| compound | system | functional | remark | result |
|---|---|---|---|---|
| Si at the Σ7 (0001) twist grain boundary in hcp Ru | one solute atom per 1.33 nm² | r2SCAN | only its sign was checked against measurements | Rice-Wang change in work of separation per solute atom, solute at its most stable site on either fracture surface (negative if embrittling) -0.57 eV; solute-induced change in work of separation, with the solute at its most stable site on either fracture surface -0.07 J m-2 |
| W at the Σ5 (310)[001] symmetric tilt grain boundary in fcc Cu | one solute atom per 0.81 nm² | RPBE | only its sign in r2SCAN was checked against measurements | Rice-Wang change in work of separation per solute atom, solute at its most stable site on either fracture surface (negative if embrittling) 0.08 eV |
| sigma-5 (310)[001] symmetric tilt grain boundary in fcc Rh with Co impurity | one solute atom per 0.91 nm² | PBEsol | only its sign in r2SCAN was checked against measurements | Rice-Wang change in work of separation per solute atom, solute at its most stable site on either fracture surface (negative if embrittling) -0.02 eV |
| substitutional Ti on Ni sites at the (101) twin boundary of MnP-type NiSi | one solute atom per 1.01 nm² | r2SCAN | not checked against measurements; the fracture surfaces are metastable | Rice-Wang change in work of separation per solute atom, solute at its most stable site on either fracture surface (negative if embrittling) -1.07 eV; solute-induced change in work of separation, with the solute at its most stable site on either fracture surface -0.17 J m-2; ΔE_seg,surf vs substitutional site in bulk NiSi, most stable site on either fracture surface, negative if bound -2.44 eV |
| cobalt at the coincidence-lattice interface between the (001) faces of Mo and TiN | one solute atom per 0.79 nm², matched at 8:9 surface cells, rotated by 45°, TiN strained by -0.7% and -0.7% | PBEsol | the same calculation in r2SCAN missed its lab check; an idealized interface, with no sites tried inside the TiN | effect of solute on work of separation, per solute atom, Rice-Wang (positive = cohesion-enhancing, negative = embrittling), TiN-side fracture surface carrying the solute 4.54 eV |
| interstitial C at the Σ9 (221)[1-10] symmetric tilt grain boundary in fluorite CoSi2 | one solute atom per 1.27 nm² | RPBE | not checked against measurements | Rice-Wang change in work of separation per solute atom, solute at its most stable site on either fracture surface (negative if embrittling) -0.84 eV |
| Ta at the coincidence interface of Cu(111) with β-Si3N4(0001) | one solute atom per 0.50 nm², matched at 9:1 surface cells, rotated by 0°, Si3N4 strained by -0.3% and -0.3% | PBEsol | the same calculation in r2SCAN missed its lab check; an idealized interface, with no sites tried inside the Si3N4; the fracture surfaces are metastable; the conductor would break within itself first | free-surface minus interface segregation energy per solute atom (Rice-Wang, negative = embrittling), with the solute on the Cu fracture surface 0.46 eV |
| Mg_Ni at the Σ3 (112)[1-10] STGB in CsCl-type NiAl | one solute atom per 0.80 nm² | RPBE | not checked against measurements | Rice-Wang change in work of separation per solute atom, solute at its most stable site on either fracture surface (negative if embrittling) -1.53 eV |
| H interstitial at the coincidence-site-lattice interface between IrAl(110) and Ta-terminated TaN(0001) with the WC structure | one solute atom per 1.14 nm², matched at 9:16 surface cells, rotated by 5.9°, TaN strained by -0.4% and -4.2% | RPBE | the same calculation in r2SCAN missed its lab check; an idealized interface, with no sites tried inside the TaN; the conductor would break within itself first | effect of solute on work of separation, per solute atom, Rice-Wang (positive = cohesion-enhancing, negative = embrittling), IrAl-side fracture surface carrying the solute -0.76 eV |
| S substituting for Co at the coincidence interface of Si-terminated CoSi2(111) with N-terminated wurtzite AlN(000-1) | one solute atom per 1.10 nm², matched at 9:13 surface cells, rotated by 13.9°, AlN strained by 0.7% and 0.7% | r2SCAN | this method missed its lab check; an idealized interface, with no sites tried inside the AlN; the conductor would break within itself first | effect of solute on work of separation, per solute atom, Rice-Wang (positive = cohesion-enhancing, negative = embrittling), CoSi2-side fracture surface carrying the solute -1.56 eV; areal change in work of separation caused by the solute (negative if embrittling), solute on the CoSi2 fracture surface -0.23 J m-2 |
| Al-site Mo at the [001] symmetric tilt Σ5 (210) boundary in the L1₂ intermetallic Al3Sc | one solute atom per 1.12 nm² | PBEsol | not checked against measurements | Rice-Wang change in work of separation per solute atom, solute at its most stable site on either fracture surface (negative if embrittling) 0.55 eV |
| N at the coincidence interface of Ir(111) with N-terminated wurtzite AlN(000-1) | one solute atom per 0.77 nm², matched at 4:3 surface cells, rotated by 30°, AlN strained by 1% and 1% | RPBE | the same calculation in r2SCAN missed its lab check; an idealized interface, with no sites tried inside the AlN; includes a transfer of charge that parted faces wouldn't have | effect of solute on work of separation, per solute atom, Rice-Wang (positive = cohesion-enhancing, negative = embrittling), AlN-side fracture surface carrying the solute -2.09 eV |